Simulation summary

We ran transition-state theory on rev-vdW-DF2//r²SCAN+rVV10 (no better than guessing on published processes) on the initial uptake of Mo(CO)6 after the inhibitor pyridine (100 Pa; a layer with a one-molecule gap in each cell wherever it stays) on clean molybdenum (110) versus OH-terminated amorphous SiO₂ (4.1 OH/nm²) (precursor at 10 Pa) (remark: this method missed its lab check on sticking probabilities; first steps on ideal surfaces, not a film's selectivity; one patch of a glass that a learned potential made; the slab has a lower form; this approach missed its lab check on selectivity; uptake on Mo(110) is rough) and found that its log10 of the uptake rate ratio of Mo(110) to SiO₂ at 150 °C is 7.1, its log10 of the uptake rate ratio of Mo(110) to SiO₂ at 250 °C is 5.5 and its log10 of the uptake rate ratio of Mo(110) to SiO₂ at 350 °C is 4.4.